low-k organosilicate glass (SiCOH) with a 1:1 CH3:Si ratio (Si22C22O33H66 supercell), reaction Si-O + H2O → Si-OH + H-O of one molecule with one Si-O bond, at one 1.63 Å bond picked as typical, with the attacked Si bonded to 3 O and 1 C, and the leaving O to 2 Si at an angle of 130° to the bond
functional: r²SCAN on r²SCAN+rVV10 geometries
remark: not checked against measurements; the glass is a bond-switching model
ΔE(free molecule + empty glass → pre-reaction complex): -0.29 eV